Simulation summary

Formula	Space group	Theory	Formation energy [eV atom⁻¹]
Ir2Ni2Ge3Si	Pm, #6	PET-OMat-S (machine-learned potential)	-0.38
Ba2LiIn7	P-4m2, #115	DFT (r2SCAN)	-0.52